First-principles data

formula  space group  system  method  result  measured
BaSiO3  C2/c  -  DFT-r2SCAN  crystal density 4.14 g/cm^3; decomposition energy (negative if stable) -20 meV/atom; cohesive energy of the solid 6.29 eV per atom  BaSiO3 (orthorhombic, P212121): density 4.399 g/cm³ (298 K)
Tl2AgAl3Si3O12  P63  -  DFT-r2SCAN  crystal density 4.63 g/cm^3; decomposition energy (negative if stable) 38 meV/atom; cohesive energy of the solid 5.76 eV per atom  -
Sc4RuIr3  Im-3m  -  DFT-r2SCAN  crystal density 10.82 g/cm^3; decomposition energy (negative if stable) 2 meV/atom; cohesive energy of the solid 6.49 eV per atom; total density of states (TDOS) at E_F 0.29 per eV per atom  -
ZrCoGe  Pnma  -  DFT-r2SCAN  crystal density 7.90 g/cm^3; decomposition energy (negative if stable) -54 meV/atom; cohesive energy of the solid 5.44 eV per atom; total density of states (TDOS) at E_F 0.64 per eV per atom  -
GaPON2  Cm  -  DFT-r2SCAN  crystal density 3.85 g/cm^3; decomposition energy (negative if stable) 118 meV/atom; cohesive energy of the solid 4.72 eV per atom  -
TlGa4Al3I16  P1  -  DFT-r2SCAN  crystal density 4.26 g/cm^3; decomposition energy (negative if stable) 14 meV/atom; cohesive energy of the solid 2.50 eV per atom  -
SnWO4  I41/a  -  DFT-r2SCAN  crystal density 7.05 g/cm^3; decomposition energy (negative if stable) 79 meV/atom; cohesive energy of the solid 5.71 eV per atom  -
K2BaBeI6  Cmc21  -  DFT-r2SCAN  crystal density 3.68 g/cm^3; decomposition energy (negative if stable) 24 meV/atom; cohesive energy of the solid 3.00 eV per atom  -
BeHfN2  P3m1  -  DFT-r2SCAN  crystal density 8.61 g/cm^3; decomposition energy (negative if stable) 154 meV/atom; cohesive energy of the solid 6.38 eV per atom  -
Ta4CoSi  I422  -  DFT-r2SCAN  crystal density 14.29 g/cm^3; decomposition energy (negative if stable) -36 meV/atom; cohesive energy of the solid 7.30 eV per atom; total density of states (TDOS) at E_F 0.77 per eV per atom  -
Rb4Re2O9  P1  -  DFT-r2SCAN  crystal density 4.68 g/cm^3; decomposition energy (negative if stable) 27 meV/atom; cohesive energy of the solid 4.88 eV per atom  -
CdBe2Te3  Cc  -  r2SCAN+rVV10  crystal density 5.48 g/cm^3; decomposition energy (negative if stable) 30 meV/atom; cohesive energy of the solid 3.22 eV per atom  -
Rh5Si3  Pbam  -  DFT-PBEsol  crystal density 9.56 g/cm^3; decomposition energy (negative if stable) 17 meV/atom; total density of states (TDOS) at E_F 0.55 per eV per atom  density 9.562 g/cm³ (X-ray)
C  Fd-3m  no spin  DFT-r2SCAN  crystal density 3.54 g/cm^3; cohesive energy of the solid 7.50 eV per atom  C (diamond, Fd-3m): density 3.52 g/cm³ (CVD), cohesive energy 715 kJ/mol
Na3AgTe2  Ibam  -  r2SCAN+rVV10  crystal density 3.80 g/cm^3; decomposition energy (negative if stable) 62 meV/atom; cohesive energy of the solid 2.74 eV per atom  -
Nb5SiSb2  I4/mcm  -  r2SCAN+rVV10  crystal density 8.55 g/cm^3; decomposition energy (negative if stable) 43 meV/atom; cohesive energy of the solid 6.01 eV per atom; total density of states (TDOS) at E_F 0.53 per eV per atom  -
Mg2NiZn  Fm-3m  -  DFT-r2SCAN  crystal density 4.72 g/cm^3; decomposition energy (negative if stable) 106 meV/atom; cohesive energy of the solid 2.47 eV per atom; total density of states (TDOS) at E_F 0.36 per eV per atom  -
Ti3TaRe4  Im-3m  -  DFT-r2SCAN  crystal density 14.54 g/cm^3; decomposition energy (negative if stable) 20 meV/atom; cohesive energy of the solid 7.00 eV per atom; total density of states (TDOS) at E_F 0.54 per eV per atom  -
AgSn2TeSe2  I4/mmm  -  DFT-r2SCAN  crystal density 6.63 g/cm^3; cohesive energy of the solid 3.08 eV per atom; total density of states (TDOS) at E_F 0.321 per eV per atom  -
Ca7Ge2Bi2  R-3m  -  DFT-r2SCAN  crystal density 3.85 g/cm^3; decomposition energy (negative if stable) 39 meV/atom; cohesive energy of the solid 3.31 eV per atom  -
Ca3(PO4)2  R-3m  -  DFT-r2SCAN  crystal density 3.48 g/cm^3; decomposition energy (negative if stable) 15 meV/atom; cohesive energy of the solid 5.87 eV per atom  density 3.469 g/cm³ (γ (tuite structure), synthetic, X-ray density); Ca3(PO4)2 (phase not stated): cohesive energy 7278 kJ/mol (298 K, standard enthalpy of atomisation)
Bi6ZrTe5  P-3m1  -  r2SCAN+rVV10  crystal density 7.98 g/cm^3; decomposition energy (negative if stable) 39 meV/atom; cohesive energy of the solid 3.16 eV per atom; total density of states (TDOS) at E_F 0.23 per eV per atom  -
NiCo2(AsO4)2  C2/m  -  r2SCAN+U  crystal density 5.42 g/cm^3; decomposition energy (negative if stable) 30 meV/atom  -
ZnAl3GeN5  Cm  -  DFT-r2SCAN  crystal density 4.44 g/cm^3; cohesive energy of the solid 5.07 eV per atom  -